{"formula": "(10-10) face of AlN with no adsorbed species", "case": "recoil ejection of N from the surface, kick 50° from the outward normal at a random open azimuth to the N atom, which has 3 N-Al bonds to the surface and is outermost, 0.93 nm² cell at 0 K, one trajectory after a recoil of 10.58 eV", "xc": "r²SCAN molecular dynamics", "kinetic energy of the N along the normal (at 7.17 fs) [eV]": 4.00, "kinetic energy of the N along the normal (at 14.41 fs) [eV]": 2.69, "kinetic energy of the N along the normal (at 24.37 fs) [eV]": 1.67, "kinetic energy of the N along the normal (at 34.81 fs) [eV]": 1.15, "kinetic energy of the N along the normal (at 49.42 fs) [eV]": 0.74, "kinetic energy of the N along the normal (at 66.58 fs) [eV]": 0.49}
{"formula": "bare β-Si3N4(10-10)", "case": "recoil ejection of N from the surface, kick along the outward normal to the N atom, which has 2 N-Si bonds to the surface and is outermost, 1.32 nm² cell at 0 K, one trajectory after a recoil of 10.2 eV", "xc": "r²SCAN molecular dynamics", "kinetic energy of the N along the normal (at 4.73 fs) [eV]": 7.79, "kinetic energy of the N along the normal (at 10.7 fs) [eV]": 4.18, "kinetic energy of the N along the normal (at 17.01 fs) [eV]": 3.02, "kinetic energy of the N along the normal (at 25.98 fs) [eV]": 2.09, "kinetic energy of the N along the normal (at 36.37 fs) [eV]": 1.52, "kinetic energy of the N along the normal (at 48.01 fs) [eV]": 1.18}